Formula, System, Theory, Remark, Result
reaction Ta((CH3)3CN)(N(CH3)2)2N* → Ta((CH3)3CN)(N(CH3)2)2* + N* on N-terminated ε-TaN(10-11), -, RPBE//rev-vdW-DF2, no saddle was found on the path, "maximum energy along the proposed reaction path, relative to the adsorbed reactant 1.00 eV"
Al(C2H5)I(ads) on Al3Ti(110) with Al termination, -, RPBE//rev-vdW-DF2, the same calculation in rev-vdW-DF2 missed its lab check, "formation energy taking Al(s), CH4(g), HI(g) and H2(g) as the reference states -0.13 eV"
Si substituting for Al paired with C substituting for N at the 180° domain wall on (11-20) in wurtzite AlN, "armchair polarity inversion boundary, defect pair with q = 0 at (0.333, 0.667, 0) and (-0.333, 0.333, 0) in nonpolar parent coordinates, areal pair density 1/(107 Å²), migrating boundary held planar", HSE06 on r2SCAN+rVV10 geometries, not checked against measurements, "overall barrier to wall passage through the defect, lower-barrier direction 2.430 eV; overall energy barrier for the domain wall to pass the defect, harder direction 2.466 eV; total barrier to moving the same area of domain wall with no defect present 2.017 eV"
hybrid organosilica glass (SiCOH) with CH2 substituted for one in four bridging oxygens (simulation cell Si32C16O48H32), one CO molecule, r2SCAN+rVV10, "not checked against measurements; the glass is a bond-switching model; in some cells the top is approximate, as no saddle converged", "activation energy for permeation, from the gas phase to the top of the easiest path through the glass (median of 5 cells) 0.48 eV; activation energy for permeation with ZPE correction (peak of the most favourable route through the glass, measured from the free gas, median across 5 cells) 0.52 eV; median migration energy E_m of 5 model cells (deepest site to the peak of the lowest-barrier path across the glass) 0.77 eV; ZPE-corrected diffusion barrier (highest point on the lowest-barrier path through the glass, relative to the most stable site, median of 5 cells) 0.79 eV"
interstitial C at the 52.2° Σ75 asymmetric GB in bcc W with (3 -4 0)/(2 -11 10) planes, "site 2 of 135, sorted from most to least stable with an ML potential, 0.66 solute atoms nm⁻²", r²SCAN, -, nearest-neighbour C–W spacing (minimum) 2.16 angstrom; net Bader charge of the C solute atom -1.58 e; Voronoi cell volume of the C solute 11.1 Å³
C6H12NO4⁻ in water, "singlet, protonated at alcohol O ×2; ligand, in any protonation state: bicinate", B3LYP-D4/C-PCM with 12 explicit outer waters, -, "average hydrogen-bond number ⟨N_HB⟩ (donor: solute, acceptor: outer waters) 0.0; average hydrogen-bond number ⟨N_HB⟩ (donor: outer waters, acceptor: solute) 7"
α-germanium, "Au_Ge, total magnetic moment 1 μB for q = 0 and 0 μB for q = -1", HSE, "the spin is unsure; such barriers missed their lab check, and real ones can be far lower", "Marcus electron-capture barrier, q = 0 1.04 eV"
gas-phase reaction SiH4 + NH3 → SiH3(NH2) + H2, -, PBE0-D3(BJ), not checked against measurements; the barrier from the reactants' complex may be much higher, "Δ‡H (one step, 298 K, from separated reactants) 156.2 kJ/mol; S(TS) − ΣS(separated reactants) at 298 K and 1 bar, one step -125 J/(mol K)"
Cu(111) with 1.1 Br per nm² on its terrace, "etch step *Cu + *Br → CuBr(g) (the Cu is an adatom, and takes Br from the terrace), 0.88 nm² cell", rev-vdW-DF2//r2SCAN+rVV10, not checked against measurements, "activation energy barrier 0.10 eV; reverse barrier from the adsorbed products 0.04 eV; overall activation energy with desorption included, taken as the largest climb from any state to a later one 2.40 eV"
interstitial H near the interface of SiO2 on Si(001) (model 2), "0.1 Å into the Si from interface 2, bonded to 2 Si at charge +1, bonded to 1 Si at charge -1", r²SCAN, one site in one model; the same calculation in HSE06 missed its lab check, "trap energy E_T − E_V for the +1/0 transition, referenced to the Si valence band 0.34 eV"
clean Ir(111), "C atom (bonded to 3 C and Ru; one of 2 alike) of intact adsorbed Ru(EtCp)2, adsorption density 0.98 nm⁻²", r2SCAN ΔSCF on r2SCAN+rVV10 geometries, "not checked against measurements; partly dissociated, with a bond stretched by over 18%; at best metastable, as a reacted form is lower; the hole is probably overscreened in this small cell; a charge-transfer final state, so the main line may lie higher", "core-level C 1s binding-energy shift (relative to C bonded to 3 C and Ru in gaseous Ru(EtCp)2, after adding the adsorbate-free surface's work function) 0.95 eV; final-state (screening) part of the C 1s shift (relative to C bonded to 3 C and Ru in gaseous Ru(EtCp)2, after adding the adsorbate-free surface's work function) -1.42 eV"
reaction Co(iPr-dad)2(g) + 2 SiH3N(CH3)2(g) → CoSi2(s) + 2 HN(CH3)2(g) + 10/3 CH3CCH(g) + 2 CH3CN(g) + C2H4(g) + 19/3 H2(g) + N2(g), "iPr-dad: 1,4-diisopropyl-1,4-diazabutadiene", optB88-vdW//rev-vdW-DF2, "this method missed its lab check, putting depositions too far uphill", "reaction energy from total electronic energies 9.86 eV; reaction free energy ΔG(T = 200 °C, p_i = 1 bar for each gas) -0.58 eV; reaction free energy ΔG(T = 300 °C, p_i = 1 bar for each gas) -2.44 eV; reaction free energy ΔG(T = 400 °C, p_i = 1 bar for each gas) -4.30 eV"